According to HSE06 hybrid DFT, a C_B-Mg_B pair in h-boron nitride (space group P63/mmc, No. 194) (at the measured lattice, charge +1, spin 1/2, about C1 symmetry, nucleus: B with 3 N at 1.42 to 1.44 Å, 1.42 Å from the atom with the most spin) (remark: in a test radical the isotropic part was over 25% off the all-electron value) has a principal ¹¹B hyperfine value (smallest in size) of -8.65 MHz, a principal ¹¹B hyperfine value (middle in size) of -18.0 MHz, a principal ¹¹B hyperfine value (largest in size) of -21.0 MHz and a core-polarization part of the isotropic ¹¹B hyperfine coupling of 1.02 MHz.